Simulation summary

hybrid DFT (HSE06) predicts that intermetallic VRhNi₂ in P4/mmm, No. 123 has a density of states within about 0.4 eV of the Fermi level of 0.546 states/eV per atom.